Simulation summary

compound & symmetry & case & method & remark & result \\
\hline
dissociation of adsorbed SiHOH into SiOH* and H* on Si-terminated t-WSi2(112) (tetragonal) & - & - & RPBE//rev-vdW-DF2 & not checked against measurements & Δ_rE for separately adsorbed species -0.18 eV \\
monoclinic HfO2(010) sandwiched between TiN(001) electrodes with an excess of 3.7 O atoms/nm² & - & Hf atom (bonded to 5 O at 1.99 to 2.19 Å and 1 F at 2.02 Å; bonded to the added F; 3.6 Å into the monoclinic HfO2(010) from the electrode's outer plane) at interstitial F (2.6 Å into the monoclinic HfO2(010) from the electrode's outer plane) in a stack & LAK ΔSCF on r2SCAN geometries & atoms' shifts narrowly missed their lab check; one small model of the interface; includes a wider rearrangement of the stack; the oxide's binding energies are probably too high & Fermi-referenced Hf 4f binding energy of the solid minus the vacuum-referenced value for HfF4 gas -8.63 eV \\
moly disilicide (MoSi2) & I4/mmm & free-standing 1.28 nm diameter [001] nanowire, 75 atoms/cell, cell formula Mo25Si50 & RPBE on rescaled r2SCAN geometries & this method missed its lab check on elements' work functions & Φ 4.17 eV \\
amorphous SiO2 surface with 4.1 fluorine atoms per square nanometer & - & etch step (*O)2SiF2 + CF4(g) → (*O)SiF3 + *OCF3 (CF4 breaking the Si-O back bond), at the silicon atom that originally has 1.56 and 1.58 Å Si-F bonds and 1.60 and 1.61 Å Si-O bonds, losing the 1.61 Å bond, 1.45 nm² per cell & rev-vdW-DF2//r2SCAN+rVV10 & not checked against measurements; an adsorbed atom ends beneath the surface; one patch of a glass that a learned potential made; one site of one small amorphous model; the surface is metastable, as it has a lower form & relative energy of the product at the best site found (separated reactants as zero) 0.03 eV \\
InGaZnO4 (amorphous, quench rate = 270 K/ps) & - & In atom (bonded to 6 O at 2.10 to 2.57 Å), pristine, quenched model 6 & r2SCAN with semicore states & such values missed their lab check, which had only other elements; a learned potential made the glass & quadrupole coupling constant C_Q of ¹¹⁵In 170 MHz \\
SiClF2* → SiClF* + F* on the Si-terminated TaSi2(10-12) surface & - & - & rev-vdW-DF2 & this method missed its lab check; the top lies below the separated reactants or products & transition-state energy relative to the adsorbed reactant 0.22 eV \\
ferroelectric orthorhombic hafnium dioxide & - & interstitial hydrogen (H_i), charge +1, C1 symmetry, local vibrational mode: the 3rd highest of 3, a bend or wag of H across its bond to O & RPBE at r2SCAN's lattice & may lie within the host's longitudinal optical band & harmonic vibrational frequency 797 cm-1 \\
the reaction Ru(acac)3(g) + 3/2 Si2H6(g) → Ru(s) + 3 SiH3OC(CH3)(CHC(CH3)(O))(g) & - & acac: acetylacetonate & ωB97M(2) with measured sublimation enthalpies & the same calculation in ωB97M-V missed its lab check & reaction enthalpy ΔH at T = 298 K -1.91 eV \\
Ti2AlN & P6_3/mmc & interstitial hydrogen (H_i), another low-energy site, H coordinated by 3 Ti, 3 Al and 1 N, 2.03 Å from the nearest ideal Ti lattice site & RPBE on rescaled r2SCAN geometries & not checked against measurements & ΔE without ZPE vs. the lowest-energy r2SCAN site (H next to 1 Al and 3 Ti) 0.03 eV \\
surface obtained by adsorbing 3.4 HBr per nm² on the bare (101) face of anatase TiO2 & - & reaction HBr(g) → HBr(surface, split or whole), 1.16 nm² slab cell & HSE06//r2SCAN+rVV10 & not checked against measurements & mean reaction energy between zero coverage and this coverage -0.97 eV; mean energy of reaction for raising the coverage from 2.6 per nm² to this value -0.99 eV \\
AlEt3 adsorbed on bare NiSi(010), in the setting Pnma, whose b is the shortest axis & - & molecularly adsorbed at 0.89 per nm² & r2SCAN+rVV10 & the thin slab distorts; the surface is metastable, as it has a lower form; at best metastable, as a reacted form is lower in r2SCAN+rVV10 & surface preparation energy (distortion to the adsorption geometry) 0.32 eV; E(adsorbate in adsorbed geometry) − E(relaxed free adsorbate) 1.38 eV; interaction energy of the deformed adsorbate and surface -3.44 eV; change in nonlocal dispersion energy on adsorption -0.67 eV \\
bare C54 TiSi2(001) surface & - & HfCl4 adsorbed on a full inhibitor layer of trimethoxy(propyl)silane (bound by Si(nPr)(OMe)3 → SiC5H13O2* + CH3O*; 1.3 per nm²), less one molecule per cell,, in-plane cell area 1.57 nm² & transition-state theory on rev-vdW-DF2//r2SCAN+rVV10 & not checked against measurements; the slab has a lower form; with estimated vibrations & Arrhenius activation energy of molecular desorption at 250 °C 3.54 eV; log10(k_des/s⁻¹) for molecular desorption at 150 °C -24.5; log10(k_des/s⁻¹) for molecular desorption at 250 °C -16.4; log10(k_des/s⁻¹) for molecular desorption at 350 °C -11.0 \\
single Bi atom on freestanding 1H-WS2 monolayer with two adjacent S vacancies in the top S layer & - & binding site reached from above, in-plane periodic sheet, 79 atoms per cell excluding the adatom & HSE06+rVV10 on r2SCAN+rVV10 geometries & - & ε_HOMO relative to E_vac on the atom's side -5.87 eV; LUMO energy referenced to vacuum at the atom-bearing face -5.13 eV \\
disordered RuO2 layer on Ru(0001), with 3.8 OH per nm² (a model of ruthenium's native oxide) & - & MoCl5 adsorbed on a full inhibitor layer of (dimethylamino)trimethylsilane (bound by SiMe3(NMe2) + H* → SiC3H9* + C2H7N; 2.5 per nm²), in-plane cell area 1.57 nm², pressure of the gas 10 Pa & transition-state theory on r2SCAN+rVV10 & not checked against measurements; one patch of a glass that a learned potential made; with estimated vibrations & log10 of the equilibrium fractional coverage by the intact molecule at 400 °C, ignoring reactions -8.5 \\
F at the Σ9 (221)[1-10] symmetric tilt grain boundary in fcc Rh & - & substituting for Rh, 1.15 solute atoms per nm² & r2SCAN + Landauer transport & this method missed its lab check on pure metals' clean boundaries; may not be converged & added area-specific resistance vs. the undoped boundary 0.027 fΩ m²; RA 0.431 fΩ m²; average reflection probability R 49.3 %; Landauer conductance divided by cross-sectional area 1.144 ×10¹⁵ S/m² \\
H-covered Si(001)-2×1 & - & reaction C (second layer) + Si (top layer) → C (top layer) + Si (second layer) (direct exchange between the top two layers; the two bonded atoms swap places directly, with no adatom or vacancy to help), 2.36 nm² cell & RPBE//r2SCAN+rVV10 & not checked against measurements & reaction energy ΔE -0.46 eV \\
AgCdSb & F-43m & r2SCAN structure & DFT-r2SCAN & without dispersion, so weakly bound layers or chains may lie too far apart & ballistic conductance per unit area across the (001) plane 0.397 ×10¹⁵ S/m²; ballistic conductance per unit area across the (110) plane 0.406 ×10¹⁵ S/m²; ballistic conductance per unit area across the (111) plane 0.419 ×10¹⁵ S/m² \\
wurtzite ZnO & P63mc & Rh on Zn's site & r2SCAN with HSE06 band edges & such peaks were too low in GaN & emission peak energy for radiative hole capture in charge state 0 0.73 eV \\
additional lanthanum atom in the amorphous Al2SiO5 matrix & - & charge state 0, ground-state site in each structural model, averaged over models & DFT-r2SCAN & this method missed its lab check; a learned potential made the glass; charge or spin leaves the guest in some cells & shortest La–X distance (X = any atom) 2.38 Å \\
corundum (aluminium oxide) & - & magnesium on the aluminum site (Mg_Al), charge 0, spin 1/2, about C1 symmetry, nucleus: Al with 6 O at 1.83 to 1.98 Å, 1.87 Å from the atom with the most spin & DFT-HSE06 & the isotropic part lacks core polarization & ²⁷Al principal hyperfine constant A_ii (smallest in magnitude) -22.5 MHz; intermediate-magnitude principal value of the ²⁷Al hyperfine tensor -25.1 MHz; largest-magnitude principal component of A(²⁷Al) -25.6 MHz \\
t-zirconium oxide & - & platinum on the zirconium site (Pt_Zr) & DFT-r2SCAN & this charge state isn't settled & nearest-neighbour Pt–O distance, charge state +6 1.89 Å; displacement of Pt from the lattice site in charge state +6 0.35 Å \\
platinum (Pt) & Fm-3m & free-standing 1.81 nm thick (111) film, 8 monolayers & RPBE on rescaled PBEsol geometries & - & N(E_F) 2.39 states/(eV atom) \\
zinc- and silicon-codoped wurtzite AlN, with 16.7% and 16.7% of cation sites occupied, respectively & - & (0001)-oriented film at 0% biaxial strain, single Al32Zn8Si8N48 special quasirandom structure & r2SCAN+rVV10 & not checked against measurements & a-axis lattice constant 3.098 Å; c 4.998 Å \\
fluorinated monoclinic HfO2(-111), with 18.3 F per nm² & - & reaction Hf* + 4 F* + 2 SiH4(g) → Hf vacancy + HfH2F2(g) + 2 SiH3F(g) at a top Hf atom (originally bonded to already come out onto the surface, 6.3 Å from its site, and has 6 F), in a rebuilt form of the surface, 1.31 nm² cell & rev-vdW-DF2//r2SCAN+rVV10 & r2SCAN+rVV10 missed its lab check on which materials etch; the surface has many rebuilt forms, and lower ones may exist; the surface is metastable, as it has a lower form & overall ΔE per removed atom 4.42 eV \\
gaseous ZnEt(nPr) & - & name: ethyl(propyl)zinc & ωB97M-V//ωB97X-D3(BJ) & - & C 2p character of the vertically ionized orbital 80 %; H 1s character of the vertically ionized orbital 11 %; C 2s character of the vertically ionized orbital 5 %; share of the vertical-ionization hole orbital not accounted for by the isolated atoms' occupied shells 4 %; root-mean-square (RMS) radius of the orbital from which the electron is removed in vertical ionization 2.3 Å \\
initially bare RuAl(110), after adsorbing 4.0 Br per nm² & - & removal of one surface atom as Ru(g), 1.00 nm² cell & rev-vdW-DF2//r2SCAN+rVV10 & not checked against measurements; an upper bound; r2SCAN+rVV10's magnetism here may be an artefact & ΔE_rem (minimum over sites found, any ligands supplied by the surface) 7.54 eV \\
aqueous [Y(HO2)3(H2O)3] & - & roughly capped square antiprismatic, singlet, ligand bound by 3 O and 3 OH, protonated at coordinated O ×3; ligand, in any protonation state: peroxide & B3LYP-D4/C-PCM with no outer waters & - & distance from the yttrium center to the ligand's closest coordinating oxygen 2.254 Å; longest bond length from Y to the ligand's O 2.271 Å; shortest bond length from Y to the ligand's OH 2.447 Å; longest bond length from Y to the ligand's OH 2.477 Å; shortest yttrium–water bond length 2.429 Å; longest Y–OH2 bond length 2.463 Å \\
reaction AlH2(N(CH3)3)* → AlH(N(CH3)3)* + H* on Al-terminated θ-CuAl2(001) & - & - & harmonic transition-state theory on rev-vdW-DF2 & this method missed its lab check on barriers; the surface itself rearranges & base-10 logarithm of the forward reaction rate constant in s⁻¹ at 200 °C 7.8; base-10 logarithm of the forward reaction rate constant in s⁻¹ at 300 °C 8.8; base-10 logarithm of the forward reaction rate constant in s⁻¹ at 400 °C 9.5; log10 of the reverse reaction rate per site in s⁻¹ at unit coverages and 300 °C 10.6 \\
water attack on cluster-modeled SiCN (Si(CH3)(OH)2-NHSiH3) with Si-N bond rupture in aqueous solution & - & +3 explicit H2O, pure H2O, associative & DLPNO-CCSD(T)/CBS//B3LYP-D4 plus ωB97M-V/SMD solvation & this method missed its lab check; the change with temperature is unreliable; ωB97M-V's Si-N barriers are far below those from measured etch rates & log10 of the reaction rate per bond in 1/s from the Eyring equation for pure water at 80 °C -4.9; log10 of the reaction rate per bond in 1/s from the Eyring equation for pure water at 160 °C -3.4 \\
C at the Σ9 (114)[1-10] symmetric tilt boundary in body-centred cubic W & - & 1.17 solutes per nm² of boundary & DFT-r2SCAN & this method missed its lab check & most negative segregation energy among the sites, from the most stable site in bulk W (negative = attractive) -3.21 eV \\
H_i defect in amorphous In-Ga-Zn oxide, cation ratio In:Ga:Zn = 1:4:1 & - & realization no. 6 of the 174-atom cell, electron chemical potential at the CBM, atomic reference ½H2 & HISS & a learned potential made the glass; the activation energy is too high, to judge by measurements & formation plus migration energy for long-range diffusion, from the lowest-energy site, charge state +1 1.24 eV \\
aluminum (111) surface, bare before adsorption, with 1.2 × 10¹⁴ Cl atoms/cm² adsorbed & - & 0.83 nm² slab cell & r2SCAN+rVV10 & - & mean Bader charge before modification of surface Al bonded to 1 Cl of the added atoms 0.01 e; post-modification mean Bader charge of surface Al bound to 1 added Cl 0.86 e; average backbond length to Al before the modification for surface Al bound to 1 of the added Cl (intact backbonds only) 2.833 Å; mean interatomic distance along intact Al–Al back bonds in the modified surface, for surface Al binding 1 added Cl 2.948 Å \\